Formula & Symmetry & System & measured & Method & Remark & Result \\
\hline
Ba$_2$F$_2$HgSe$_2$ & P$\bar{4}$m2 & - & - & r2SCAN meta-GGA & - & density 6.341 g/cc; mean nearest-neighbour distance 2.676 Å; lattice parameter a 4.338 Å; mean distance d$_{avg}$ of the 4 nearest atoms from the Hg site 2.718 Å \\
AuLuO$_2$ & R$\bar{3}$m & - & - & r2SCAN meta-GGA & - & density 10.65 g/cc; mean nearest-neighbour distance 2.083 Å; lattice parameter a 3.459 Å; cell parameter along the c axis 18.24 Å; mean distance d$_{avg}$ of the 2 nearest atoms from the Au site 2.032 Å \\
Ag2TlO4 & I41/a & - & - & r2SCAN meta-GGA & - & density 9.035 g/cc; mean nearest-neighbour distance 2.093 Å; lattice parameter a 5.878 Å; cell parameter along the c axis 10.30 Å; mean distance d$_{avg}$ of the 8 nearest atoms from the Tl site 2.433 Å \\
PbS$_3$Se$_2$Zn$_4$ & I$\bar{4}$m2 & - & - & DFT (PBEsol) & - & density 5.251 g/cc; mean nearest-neighbour distance 2.417 Å; lattice parameter a 3.931 Å; cell parameter along the c axis 29.58 Å; mean distance d$_{avg}$ of the 4 nearest atoms from the Pb site 2.899 Å \\
Y2ZnIn & Amm2 & - & - & r2SCAN meta-GGA & - & density 5.785 g/cc; mean nearest-neighbour distance 2.983 Å; lattice parameter a 4.526 Å; b lattice parameter 3.918 Å; cell parameter along the c axis 11.59 Å; d$_{min}$(In–any atom) 2.853 Å \\
Ga$_2$O$_4$Zn spinel & - & biaxially strained by +0.5% in the (001) plane & unstrained Ga2O4Zn (spinel, Fd-3m): density 6.08 g/cm³ (X-ray density) & HSE06 hybrid DFT & - & density 6.103 g/cc; mean nearest-neighbour distance 1.986 Å; shortest Zn–neighbor distance in the first coordination shell 1.985 Å; largest Zn–ligand distance in the first coordination shell 1.985 Å; ε$_{zz}$ (z normal to the (001) plane) -0.541 % \\
FePd$_3$Pt$_4$ & P4/mmm & - & - & r2SCAN meta-GGA & - & density 16.20 g/cc; mean nearest-neighbour distance 2.709 Å; lattice parameter a 2.745 Å; cell parameter along the c axis 15.72 Å; mean distance d$_{avg}$ of the 12 nearest atoms from the Pd site 2.782 Å \\
At$_2$ClLu & R3m & - & - & HSE06+D3 & - & density 7.270 g/cc; mean nearest-neighbour distance 3.034 Å; lattice parameter a 4.591 Å; cell parameter along the c axis 23.66 Å; mean distance d$_{avg}$ of the 3 nearest atoms from the Lu site 2.651 Å \\
Co$_2$Cu$_3$Mo$_3$ & R32 & - & - & r2SCAN meta-GGA & doubtful: a missing or small moment may come from starting with too little spin, or none & density 9.517 g/cc; mean nearest-neighbour distance 2.458 Å; lattice parameter a 6.921 Å; cell parameter along the c axis 7.526 Å; mean distance d$_{avg}$ of the 12 nearest atoms from the Co site 2.654 Å \\
Hf$_2$O$_9$Pb$_3$Zr & Cm & - & - & r2SCAN meta-GGA & - & density 9.334 g/cc; mean nearest-neighbour distance 2.111 Å; lattice parameter a 10.27 Å; b lattice parameter 5.855 Å; cell parameter along the c axis 7.184 Å; angle β between the conventional lattice vectors a and c 90.48 deg \\
AgLiNi$_4$Zr$_4$ & P4/mnc & - & - & r2SCAN meta-GGA & - & density 7.176 g/cc; mean nearest-neighbour distance 2.656 Å; lattice parameter a 7.187 Å; cell parameter along the c axis 6.401 Å \\
Ge$_2$Mg$_2$SeTe$_3$ & P3m1 & - & - & r2SCAN+rVV10 & - & density 4.225 g/cc; mean nearest-neighbour distance 2.696 Å; lattice parameter a 4.159 Å; cell parameter along the c axis 17.20 Å; mean distance d$_{avg}$ of the 3 nearest atoms from the Mg site 2.594 Å \\
Al$_2$AsN & Pmma & - & - & HSE06+D3 & - & density 3.920 g/cc; mean nearest-neighbour distance 1.980 Å; lattice parameter a 5.080 Å; b lattice parameter 3.566 Å; cell parameter along the c axis 6.681 Å; mean distance d$_{avg}$ of the 5 nearest atoms from the As site 2.491 Å \\
Ga$_2$La$_3$Zn$_2$ & C2/m & - & - & r2SCAN meta-GGA & - & density 6.468 g/cc; mean nearest-neighbour distance 2.863 Å; lattice parameter a 11.14 Å; b lattice parameter 4.626 Å; cell parameter along the c axis 7.118 Å; angle β between the conventional lattice vectors a and c 105.9 deg \\
Ga4As3Bi & Amm2 & Imm2 order & - & r2SCAN meta-GGA & - & density 5.936 g/cc; mean nearest-neighbour distance 2.491 Å; lattice parameter a 4.122 Å; b lattice parameter 8.265 Å; cell parameter along the c axis 11.71 Å \\
S$_2$Se$_2$Te$_2$Zr$_3$ & P3m1 & ordered P3m1 structure with 17% unlike-atom pairs & - & r2SCAN+D3(BJ) & - & density 5.272 g/cc; mean nearest-neighbour distance 2.686 Å; lattice parameter a 3.801 Å; cell parameter along the c axis 37.80 Å \\